{"compound": "monoclinic lithium metaniobate (LiNbO3)", "space_group": "Pm", "system": "F dopant on an O site (F_O) (2-fold site), 1-in-18 replacement", "method": "r²SCAN", "substitutional energy [eV]": -0.58}
{"compound": "Ti3Nb13", "space_group": "Amm2", "system": "Sn substituting for Nb (site 3 of 7), 1 in 26", "method": "PET-OMat-S (machine-learned potential)", "substitutional energy [eV]": -0.71}
{"compound": "Chevrel-phase Mo3S4", "system": "Mn dopant on a Mo site (Mn_Mo), 1-in-12 replacement", "method": "HSE", "remark": "doubtful: it includes the strain energy of another functional's geometry", "substitutional energy [eV]": 2.03}
{"compound": "orthorhombic SnGeSi10", "space_group": "Pmm2", "system": "Al dopant on a Si site (Al_Si) (site 7 of 10), 1-in-20 replacement", "method": "GGA-PBEsol", "substitutional energy [eV]": 0.75}